Simulation summary

UCeBaS6 in P-31c by r2SCAN+rVV10 -> energy above hull 139 meV/atom, cohesive energy 5.20 eV/atom, density 4.41 g/cm³, formation energy with spin-orbit coupling -1.776 eV/atom
AlGaCa in P63mc by r2SCAN -> nearest neighbours (Ga–Al) 2.68 Å, nearest neighbours (Ca–Ga) 2.99 Å